First-principles data

compound, space group, case, functional, result
LiFeO2, Pna21, at 300 K, r2SCAN+U, frequency ω at which the normalized cumulative κ_L reaches 50% 76 cm⁻¹; frequency ω at which the normalized cumulative κ_L reaches 90% 176 cm⁻¹
Er2Rh3Si, R-3m, -, r2SCAN, ħΩ_p 4.5 eV; root-mean-square Fermi velocity 0.52 ×10⁶ m/s; N(E_F) for both spins 0.49 per eV per atom; electron-phonon coupling strength 0.49; transport e-ph coupling strength (λ_tr) 0.47; phonon energy at 50% of the integrated transport EPC strength λ_tr 14 meV
CoCrF6, P-1, at 300 K, r2SCAN+U, κ_L 9.8 W/(m K); monoisotopic lattice thermal conductivity 9.8 W/(m K); κ_lat (grain size 100 nm) 7.4 W/(m K); lattice component of thermal diffusivity 3.4 mm²/s; volumetric heat capacity at constant volume 2.91 MJ/(m³ K); specific-heat-weighted anharmonic phonon linewidth in percent of frequency 2.0
SrIrP, P213, -, r2SCAN, electrical resistivity at 300 K 41 μΩ cm
Ba4SeS3, Cmmm, -, r2SCAN+rVV10 and r2SCAN, Fröhlich coupling constant α for holes 2.95; hole polaron binding energy 90 meV; polaron effective mass m_p* (holes) 1.6 m0; effective LO phonon energy ħω_LO 29 meV
Ca2Bi, I4/mmm, -, r2SCAN+rVV10, u_rms of Ca along c at 298 K 0.109 angstrom; rms displacement of Ca perpendicular to c at 298 K 0.118 angstrom; u_rms of Bi along c at 298 K 0.090 angstrom; rms displacement of Bi perpendicular to c at 298 K 0.106 angstrom
Zn2WO4, C2/c, -, r2SCAN+U, F_vib(50 K) 61 meV atom⁻¹; F_vib(100 K) 58 meV atom⁻¹; F_vib(200 K) 45 meV atom⁻¹; F_vib(298 K) 24 meV atom⁻¹; F_vib(600 K) -78 meV atom⁻¹; F_vib(1000 K) -268 meV atom⁻¹
LaRh2P2, P4/nmm, -, r2SCAN, ħΩ_p 3.3 eV; root-mean-square Fermi velocity 0.38 ×10⁶ m/s; N(E_F) for both spins 0.50 per eV per atom; electron-phonon coupling strength 0.48; transport e-ph coupling strength (λ_tr) 0.52; phonon energy at 50% of the integrated transport EPC strength λ_tr 18 meV